Simulation summary

* cubic Re₂NbTi(2 1 1) [#225]: r2SCAN γ_surf 3.33 J m⁻²
* Pt4SeS3 [P-4m2], (103) surface: r2SCAN+rVV10 (remark: may be polar) γ_surf 1.20 J m⁻²
* orthorhombic Ta₄SrNa₃O₁₂(0 1 0) [#38]: r2SCAN γ_surf 1.27 J m⁻²
* TmPt3Ga2 [P63/mmc], (11-20) surface: r2SCAN γ_surf 1.50 J m⁻²
* orthorhombic Ga₆Zr₅Sc₅(2 1 1) [#38]: r2SCAN γ_surf 1.57 J m⁻²
* rhombohedral Co₁₅Ti₂Y₂(112̄3) [#166]: r2SCAN γ_surf 2.10 J m⁻²
* CaAl2O4 [P21/m], (102) surface: r2SCAN γ_surf 1.31 J m⁻²
* L12 MnPd3 [Pm-3m], (100) surface: r2SCAN γ_surf 1.72 J m⁻²
* AgC3ON3 [Pbca], (001) surface: r2SCAN γ_surf 0.17 J m⁻²
* triclinic In₁₁Sb₃O₂₄(1 2 1̄) [#1]: r2SCAN γ_surf 1.17 J m⁻²
* SrTaSe3 [P63/mmc], (30-31) surface: r2SCAN+rVV10 (remark: perhaps lowered by a distortion) γ_surf 0.39 J m⁻²
* orthorhombic InCu(2 1 1) [#62]: RPBE γ_surf 0.48 J m⁻²
* tetragonal Cu₄KS₃(1 0 2) [#123]: r2SCAN γ_surf 0.28 J m⁻²
* triclinic Sn₇Be₈ZrAs₁₂P₄(1 0 1) [#1]: r2SCAN (remark: may be polar) γ_surf 0.94 J m⁻²
* wolframite-type WNiO₄(0 1 0): r2SCAN+U+rVV10 γ_surf 1.01 J m⁻²
* orthorhombic InBF₄(0 1 1) [#62]: r2SCAN+rVV10 γ_surf 0.20 J m⁻²
* tetragonal BiZr₂Sc(2 1 1) [#82]: r2SCAN γ_surf 1.22 J m⁻²
* NiGeSi [F-43m], (100) surface, no spin: RPBE γ_surf 0.89 J m⁻²
* Ta3In [Fm-3m], (100) surface: r2SCAN γ_surf 2.16 J m⁻²
* pyrochlore Y2Hf2O7 [Fd-3m], (111) surface: r2SCAN γ_surf 1.07 J m⁻²
* Ca2Au2Bi [P4/mbm], (111) surface: r2SCAN+rVV10 γ_surf 0.84 J m⁻²
* Mo2Co3Si [P63/mmc], (20-23) surface: r2SCAN γ_surf 2.87 J m⁻²
* double perovskite IrSm₂LiO₆(0 1 1): r2SCAN γ_surf 1.14 J m⁻²
* orthorhombic HgCu₂GeTe₂S₂(0 1 0) [#42]: r2SCAN γ_surf 0.34 J m⁻²
* triclinic ZrGe₄O₁₀(1 1 2) [#2]: r2SCAN (remark: perhaps lowered by a distortion) γ_surf 0.98 J m⁻²
* RuZn8Si7Sb16 [I-4], (112) surface: r2SCAN γ_surf 0.65 J m⁻²
* La3Ru8B6 [Fmmm], (011) surface: PBEsol γ_surf 2.09 J m⁻²
* tetragonal PdZr₄Si(1 0 1) [#124]: r2SCAN γ_surf 1.87 J m⁻²
* monoclinic AlGaAg₂O₄(1 0 0) [#10]: r2SCAN γ_surf 0.90 J m⁻²
* triclinic Sc₇La₈CaO₂₄(2 0 1) [#2]: PBEsol γ_surf 0.97 J m⁻²
* orthorhombic ZrCaO₃(0 0 1): r2SCAN γ_surf 1.31 J m⁻²
* monoclinic Li₂B₂Se₅(2 0 1̄) [#15]: r2SCAN+rVV10 γ_surf 0.50 J m⁻²